Calculated properties

r2SCAN+rVV10 gives the etch step *TiF + HF(g) → *TiF-F + H (on 1 O) (HF splitting its H-F bond) on fluorinated anatase TiO2(001) with 4.7 terminal F per nm² (1.28 nm^2 surface supercell) a length of the new Ti-F bond in the product of 1.77 Å.